First-principles data

formula & system & functional & remark & Co 2p3/2 XPS peak position on a Fermi-referenced binding-energy scale calibrated with one measured line [eV] \\
\hline
bare CoSi2(111), ending in a Si-Co-Si trilayer & surface Co atom (bonded to H and 7 Si; 0.6 Å below the adsorbate-free surface's top heavy atom) beside reacted AlH3(NMe3) (split into C3H11AlN (on Co and Si) and H (on Co)), coverage 0.91 per nm² & RPBE ΔSCF on r2SCAN+rVV10 geometries & its lab check passed, but had no case like this; its calibration, in a metal, may not carry over; other products may be lower & 778.54 \\
bare (0001)-oriented cobalt surface & surface Co atom (bonded to 9 Co, and to Cl and Mo of the adsorbate; 0.2 Å above the adsorbate-free surface's top heavy atom) beside the adsorbed product of the step MoO2Cl2 → MoOCl2* + O*, adsorbed at an areal density of 1.19/nm² & PBEsol ΔSCF on r2SCAN+rVV10 geometries & its lab check passed, but had no case like this; its calibration, in a metal, may not carry over; the product may have lower forms; about the mean of a spin-split line & 778.21 \\